Simulation summary

Task: estimate the r2SCAN+rVV10 result for P4/mmm TiAl(101) on Pbca HfO2(011) (remark: this method failed a lab check: work of separation).
Answer: W_sep 1.82 J/m^2

Task: estimate the r2SCAN meta-GGA result for crystalline MoTiC2 on amorphous HfO2 with 2 O/nm² between them (remark: a learned potential made the glass).
Answer: metal work function after separation from the dielectric 5.383 eV and work of adhesion Wad for rigid separation 2.993 J/m^2

Q: What does r2SCAN+rVV10 give for P2₁/m TaSe₃(001)/P6̄m2 WC(101̄0)?
A: The W_sep is 1.11 J/m^2, the minimum distance across the interface d_min is 1.94 angstrom and the ΔΦ (TaSe₃ relative to WC) is 0.19 eV.

Q: What does r2SCAN+rVV10 with HSE06 band edges give for Pnma SrH2(001) on P42/mnm MgH2(110)?
A: The Ev(SrH₂) - Ev(MgH₂) is 0.93 eV and the Ec(SrH₂) - Ec(MgH₂) is 0.26 eV.